Computed values

Q: What does SevenNet-0 (machine-learned potential) give for CoNiB (space group Fmmm)?
A: The E_form is -0.29 eV per atom.

Task: estimate the DFT-PBE result for bcc indium metal.
Answer: lattice constant a 3.814 Å, crystal density 6.873 g/cm³, mean NN distance 3.303 Å and smallest interatomic separation 3.303 Å
When In (face-centred tetragonal, I4/mmm) is measured, the density is 7.31 g/cm³ (293 K).